{"compound": "rhombohedral KO3I", "space_group": "R3m", "method": "r²SCAN", "reciprocal of the direction-averaged inverse hole effective mass [m₀]": 0.751}
{"compound": "HfZrTi2O8", "space_group": "Pm", "system": "-0.8% biaxial strain parallel to (001)", "method": "PBE+U", "remark": "doubtful", "reciprocal of the direction-averaged inverse hole effective mass [m₀]": 2.801}
{"compound": "w-boron nitride", "space_group": "P6_3mc", "system": "[1-100] axis strained by +2.4%, remaining dimensions unchanged", "method": "GGA-PBEsol", "reciprocal of the direction-averaged inverse hole effective mass [m₀]": 0.690}
{"compound": "Ca2BiNbO6", "space_group": "Amm2", "method": "AM05", "remark": "doubtful", "reciprocal of the direction-averaged inverse hole effective mass [m₀]": 1.814}
{"compound": "zincblende SiGe", "system": "+0.75% biaxial strain parallel to (001)", "method": "GLLB-SC", "reciprocal of the direction-averaged inverse hole effective mass [m₀]": 0.143}
{"compound": "Ba2LaTaO6", "space_group": "C2/m", "method": "GGA-PBE", "remark": "doubtful", "reciprocal of the direction-averaged inverse hole effective mass [m₀]": 1.968}
{"compound": "Lu4Ti3O12", "space_group": "R-3", "system": "-3% biaxial strain parallel to (0001)", "method": "mBJ", "remark": "doubtful", "reciprocal of the direction-averaged inverse hole effective mass [m₀]": 2.406}
{"compound": "yttrium orthoaluminate", "space_group": "R-3c", "method": "GGA-PBE", "reciprocal of the direction-averaged inverse hole effective mass [m₀]": 0.965}
{"compound": "SnSi3O8", "space_group": "C2/m", "system": "+1% biaxial strain parallel to (100)", "method": "WC", "reciprocal of the direction-averaged inverse hole effective mass [m₀]": 1.314, "E_strained − E_unstrained [meV atom⁻¹]": 2.520, "mean biaxial stress (tension positive) [GPa]": 4.563}
{"compound": "AlB3P4", "space_group": "P-43m", "method": "r²SCAN", "reciprocal of the direction-averaged inverse hole effective mass [m₀]": 0.284}
{"compound": "smithsonite (ZnCO3)", "space_group": "R-3c", "system": "+1% biaxial strain in the (0001) plane", "method": "GGA-PBEsol", "reciprocal of the direction-averaged inverse hole effective mass [m₀]": 1.662, "E_strained − E_unstrained [meV atom⁻¹]": 1.497, "mean biaxial stress (tension positive) [GPa]": 2.819}
{"compound": "SnGeSSe3", "system": "sheet", "method": "GGA-PBEsol", "remark": "doubtful: the gap is so narrow that the bands may be inverted", "reciprocal of the direction-averaged inverse hole effective mass [m₀]": 0.352}
{"compound": "Mg2AlVO6", "space_group": "Cc", "method": "GGA-PBE", "reciprocal of the direction-averaged inverse hole effective mass [m₀]": 3.011}
{"compound": "Ga2B2N3As", "space_group": "Pmm2", "system": "P = 8 GPa", "method": "rev-vdW-DF2", "reciprocal of the direction-averaged inverse hole effective mass [m₀]": 1.090}
{"compound": "Ag2LiCl2Br", "space_group": "P3m1", "system": "+3% biaxial strain parallel to (0001)", "method": "GGA-PBEsol", "remark": "doubtful", "reciprocal of the direction-averaged inverse hole effective mass [m₀]": 1.368}
{"compound": "Sn2ZrS6", "space_group": "P-3m1", "method": "RPBE", "remark": "doubtful", "reciprocal of the direction-averaged inverse hole effective mass [m₀]": 0.818}
{"compound": "BaSnO2", "space_group": "P4mm", "method": "TASK", "reciprocal of the direction-averaged inverse hole effective mass [m₀]": 1.042}
{"compound": "CuAlSi2N4", "space_group": "I-4", "method": "GGA-PBE", "remark": "doubtful", "reciprocal of the direction-averaged inverse hole effective mass [m₀]": 1.517}
{"compound": "SiWO5", "space_group": "Pm", "method": "GGA-PBEsol", "remark": "doubtful", "reciprocal of the direction-averaged inverse hole effective mass [m₀]": 3.613}
{"compound": "Li6TeO6", "space_group": "R-3", "system": "+3.6% biaxial strain in the (0001) plane", "method": "GGA-PBE", "remark": "doubtful", "reciprocal of the direction-averaged inverse hole effective mass [m₀]": 6.155, "E_strained − E_unstrained [meV atom⁻¹]": 9.937}
{"compound": "SnSi5Ge6", "space_group": "Pm", "system": "-1.6% strain applied along the [100] axis", "method": "r²SCAN", "reciprocal of the direction-averaged inverse hole effective mass [m₀]": 0.156, "E_strained − E_unstrained [meV atom⁻¹]": 2.700, "axial stress under uniaxial loading (tensile positive) [GPa]": -2.327}
{"compound": "BVO4", "space_group": "Cmmm", "method": "PBEsol+U", "remark": "doubtful: the gap is so narrow that the bands may be inverted", "reciprocal of the direction-averaged inverse hole effective mass [m₀]": 2.790}
{"compound": "HfZrO4", "space_group": "Cmmm", "method": "GGA-PBEsol", "reciprocal of the direction-averaged inverse hole effective mass [m₀]": 1.945}
{"compound": "Mn2ZrTiO6", "space_group": "R3", "method": "DFT-LDA", "reciprocal of the direction-averaged inverse hole effective mass [m₀]": 3.227, "highest spin magnetic moment among all atomic sites [Bohr magnetons]": 3.988}
{"compound": "Hf3ZrSe8", "space_group": "Pmm2", "method": "GGA-PBE", "remark": "doubtful: the gap is so narrow that the bands may be inverted", "reciprocal of the direction-averaged inverse hole effective mass [m₀]": 0.262}
{"compound": "Sc2In2Al3N7", "space_group": "R3m", "system": "-3% biaxial strain in the (0001) plane", "method": "GGA-PBEsol", "reciprocal of the direction-averaged inverse hole effective mass [m₀]": 0.599, "E_strained − E_unstrained [meV atom⁻¹]": 32.65, "mean biaxial stress (tension positive) [GPa]": -17.48}
{"compound": "Pb2STe", "space_group": "Pmm2", "system": "+3% biaxial (100) strain at constant perpendicular cell length", "method": "r²SCAN", "reciprocal of the direction-averaged inverse hole effective mass [m₀]": 0.175, "E_strained − E_unstrained [meV atom⁻¹]": 14.10, "mean biaxial stress (tension positive) [GPa]": 2.199}
{"compound": "Al5P2As3", "space_group": "R3m", "system": "+1% biaxial strain parallel to (0001)", "method": "GGA-PBE", "reciprocal of the direction-averaged inverse hole effective mass [m₀]": 0.273, "E_strained − E_unstrained [meV atom⁻¹]": 2.144, "mean biaxial stress (tension positive) [GPa]": 1.571}
{"compound": "Rb3LiGe4", "space_group": "Pnma", "system": "at the lattice parameters of K3LiGe4", "method": "PBE+D3(BJ)", "remark": "doubtful", "reciprocal of the direction-averaged inverse hole effective mass [m₀]": 0.604}
{"compound": "SnSiO4", "space_group": "P21/c", "system": "+1.2% biaxial strain in the (001) plane", "method": "GGA-PBEsol", "reciprocal of the direction-averaged inverse hole effective mass [m₀]": 1.439, "E_strained − E_unstrained [meV atom⁻¹]": 3.106, "mean biaxial stress (tension positive) [GPa]": 4.516}
{"compound": "wurtzite magnesium telluride", "space_group": "P6_3mc", "system": "-1.5% biaxial strain parallel to (0001)", "method": "optB88-vdW", "reciprocal of the direction-averaged inverse hole effective mass [m₀]": 0.487, "E_strained − E_unstrained [meV atom⁻¹]": 3.212, "mean biaxial stress (tension positive) [GPa]": -1.007}
{"compound": "spinel Y2CdS4", "method": "DFT-LDA", "reciprocal of the direction-averaged inverse hole effective mass [m₀]": 0.462}